DFT-PBEsol run on La2ZnSiO6 [P4/mmm] (remark: without LO-TO splitting) finished: highest Γ-point phonon frequency = 891 cm^-1
PBE+D4 run on InGaSeTe [R3m], +1% (0001) biaxial strain (remark: without LO-TO splitting) finished: highest Γ-point phonon frequency = 252 cm^-1
MACE-MPA-0 (machine-learned potential) run on Mg2CdZn3O6 [P3m1] (remark: without LO-TO splitting) finished: highest Γ-point phonon frequency = 558 cm^-1
PET-OMat-S (machine-learned potential) run on NaCuCr2F8 [Immm] (remark: without LO-TO splitting) finished: highest Γ-point phonon frequency = 512 cm^-1
PET-OMAD-S (machine-learned potential) run on PdB3P3 [Amm2] (remark: without LO-TO splitting) finished: highest Γ-point phonon frequency = 1077 cm^-1
PET-OMat-S (machine-learned potential) run on Si2CGe [I-42d], -1.5% (100) biaxial strain (remark: without LO-TO splitting) finished: highest Γ-point phonon frequency = 707 cm^-1
DFT (LDA) run on BaSrCl4 [P4/mmm] (remark: without LO-TO splitting) finished: highest Γ-point phonon frequency = 217 cm^-1
Stillinger-Weber (force field) run on HgZn3Se2Te2 [Pmm2], uniaxial strain ε = +1% along [100] (remark: without LO-TO splitting) finished: highest Γ-point phonon frequency = 306 cm^-1
GFN1-xTB (tight binding) run on Al4As3Sb [Pmm2] (remark: without LO-TO splitting) finished: highest Γ-point phonon frequency = 358 cm^-1
MACE-MPA-0 (machine-learned potential) run on Ag9InSnBi [Amm2] (remark: without LO-TO splitting) finished: highest Γ-point phonon frequency = 120 cm^-1
DFT-PBE run on NbW [Cmmm] (remark: without LO-TO splitting) finished: highest Γ-point phonon frequency = 226 cm^-1
GFN1-xTB (tight binding) run on In2Ga3AlP6 [P3m1] (remark: without LO-TO splitting) finished: highest Γ-point phonon frequency = 389 cm^-1
SevenNet-l3i5+D3(BJ) (machine-learned potential) run on InGaSe2 [R3m], -2.4% (0001) biaxial strain (remark: without LO-TO splitting) finished: highest Γ-point phonon frequency = 267 cm^-1
DFT-PBE run on Ni3Sn [Fm-3m] (remark: without LO-TO splitting) finished: highest Γ-point phonon frequency = 226 cm^-1
PBE+D3(BJ) run on InGa3Se4 [P3m1], -0.5% (0001) biaxial strain (remark: without LO-TO splitting) finished: highest Γ-point phonon frequency = 299 cm^-1
SevenNet-l3i5 (machine-learned potential) run on KScAg4O4 [I-4m2] (remark: without LO-TO splitting) finished: highest Γ-point phonon frequency = 590 cm^-1
PET-MAD-S 1.6 (machine-learned potential) run on Zr3Si3N8 [R3] (remark: without LO-TO splitting) finished: highest Γ-point phonon frequency = 911 cm^-1
PBE+D3(BJ) run on Bi2TeSe [P3m1] (remark: without LO-TO splitting) finished: highest Γ-point phonon frequency = 156 cm^-1
DFT-PBEsol run on Ga2AlSb3 [P3m1], +2% biaxial strain in (10-10), no Poisson relaxation (remark: without LO-TO splitting) finished: highest Γ-point phonon frequency = 306 cm^-1
DFT-PBE run on SnPbSe2 [R-3m], -2.4% biaxial strain in the (10-10) plane (remark: without LO-TO splitting) finished: highest Γ-point phonon frequency = 142 cm^-1
DFT-r2SCAN run on rock-salt HfN [Fm-3m], +2.25% biaxial strain in the (001) plane (remark: without LO-TO splitting) finished: highest Γ-point phonon frequency = 520 cm^-1
GFN1-xTB (tight binding) run on moly disulfide, 2D form, +2% uniaxial strain along the shortest lattice vector, other dimensions fixed (remark: without LO-TO splitting) finished: highest Γ-point phonon frequency = 404 cm^-1
DFT-PBEsol run on CsNC [Amm2], at the lattice parameters of CsNO (remark: without LO-TO splitting) finished: highest Γ-point phonon frequency = 2096 cm^-1
PET-MAD-S 1.6 (machine-learned potential) run on Na2NiO2 [Immm], +3% strain along [100], no Poisson relaxation (remark: without LO-TO splitting) finished: highest Γ-point phonon frequency = 608 cm^-1